compound & space group & theory & result \\
\hline
CoFe$_{12}$Ge$_3$ & No. 221 & r2SCAN meta-GGA & lowest plasmon 17.07 eV \\
AlFe$_6$Si & No. 123 & r2SCAN meta-GGA & lowest plasmon 18.76 eV \\
tetragonal Heusler FeRh$_2$Sb & - & r2SCAN meta-GGA & lowest plasmon 17.21 eV; width of hyperbolic range 0.00 eV \\
GaZnAu & No. 216 & r2SCAN meta-GGA & lowest plasmon 8.89 eV \\
AlRh$_7$ & No. 225 & r2SCAN meta-GGA & lowest plasmon 22.14 eV \\
Sn$_5$Ir$_6$B$_2$ & No. 189 & r2SCAN meta-GGA & lowest plasmon 20.57 eV; width of hyperbolic range 0.00 eV \\
SnPtPd$_2$ & No. 123 & r2SCAN meta-GGA & lowest plasmon 21.52 eV; width of hyperbolic range 0.00 eV \\
WRu6Al5 & Cmmm & r2SCAN meta-GGA & lowest plasmon 23.62 eV; width of hyperbolic range 0.00 eV \\
Cu$_2$Se$_3$ & No. 43 & r2SCAN meta-GGA & lowest plasmon 18.37 eV; width of hyperbolic range 0.00 eV \\
NiPd2Te2 & Ibam & r2SCAN meta-GGA & lowest plasmon 16.25 eV \\
palladseite (Pd$_{17}$Se$_{15}$) & - & r2SCAN meta-GGA & lowest plasmon 19.06 eV \\
Sn$_4$AuIr$_3$Sr$_2$ & No. 115 & r2SCAN meta-GGA & lowest plasmon 12.63 eV; width of hyperbolic range 0.00 eV \\
GaFe$_6$Si & No. 123 & r2SCAN meta-GGA & lowest plasmon 18.67 eV; plasmonic quality −ε1/ε2 at 633 nm 0.01 \\
TaW2Mo3 & P4/mmm & r2SCAN meta-GGA & lowest plasmon 15.38 eV \\
NbTaSc$_2$C$_4$ & No. 10 & r2SCAN meta-GGA & lowest plasmon 17.55 eV; width of hyperbolic range 0.00 eV \\
L21 CuNi$_2$Sb & - & r2SCAN meta-GGA & lowest plasmon 19.39 eV \\
IrY$_2$B$_{10}$ & No. 55 & r2SCAN meta-GGA & lowest plasmon 18.64 eV; width of hyperbolic range 0.00 eV \\
Cr$_3$B$_4$ & No. 71 & r2SCAN meta-GGA & lowest plasmon 23.87 eV \\
LuRhAl & Pnma & r2SCAN meta-GGA & lowest plasmon 15.07 eV; width of hyperbolic range 0.00 eV \\
CoSi$_2$ (cobalt disilicide) & No. 64 & r2SCAN meta-GGA & lowest plasmon 21.20 eV; width of hyperbolic range 0.13 eV \\
SnTa$_6$Sb & No. 200 & r2SCAN meta-GGA & lowest plasmon 18.83 eV \\
NiTiP & No. 62 & r2SCAN meta-GGA & lowest plasmon 20.90 eV; width of hyperbolic range 0.00 eV \\
SnPtCe & No. 62 & r2SCAN meta-GGA & lowest plasmon 12.99 eV; width of hyperbolic range 0.00 eV \\